Computed values

r2SCAN+rVV10 run on vacuum-separated HfO2 (011) slab containing 16 cation planes and constructed from the non-centrosymmetric orthorhombic structure (space group Pca2_1), polar axis c, bare, faces named by its polarization as cut (remark: this method missed its lab check; the film left that phase as it relaxed, and what it became depends on the search; the phase may yet survive in DFT; a lower form may have been missed) finished: expansion (+) or contraction (−) of the 7–8 cation layer spacing relative to bulk (numbering starts at the face the polarization points toward) = -24.1 %, expansion (+) or contraction (−) of the 8–9 cation layer spacing relative to bulk (numbering starts at the face the polarization points toward) = 30.9 %, expansion (+) or contraction (−) of the 9–10 cation layer spacing relative to bulk (numbering starts at the face the polarization points toward) = -24.2 %, expansion (+) or contraction (−) of the 10–11 cation layer spacing relative to bulk (numbering starts at the face the polarization points toward) = 31.5 %, expansion (+) or contraction (−) of the 11–12 cation layer spacing relative to bulk (numbering starts at the face the polarization points toward) = -25.1 %, expansion (+) or contraction (−) of the 12–13 cation layer spacing relative to bulk (numbering starts at the face the polarization points toward) = 33.4 %
r2SCAN+rVV10 run on a free-standing (011) film of 8 cation layers cut from polar orthorhombic (Pca21) Hf0.5Zr0.5O2, polar axis c, Hf and Zr in alternate planes, with 1 × (Cl⁻ added on the positive face and H⁺ added on the negative face) per 37 Å² cell (remark: not checked against measurements) finished: expansion (+) or contraction (−) of the 7–8 cation layer spacing relative to bulk (numbering starts at the face the polarization points toward) = -9.4 %
r2SCAN+rVV10 run on vacuum-separated ZrO2 (101) slab containing 8 cation planes and constructed from the non-centrosymmetric orthorhombic structure (space group Pca2_1), polar axis c, with 2 × (OH⁻ added on the positive face and H⁺ added on the negative face) per 37 Å² cell (remark: not checked against measurements; it may have no barrier to the lower form; only metastable) finished: expansion (+) or contraction (−) of the 7–8 cation layer spacing relative to bulk (numbering starts at the face the polarization points toward) = -6.7 %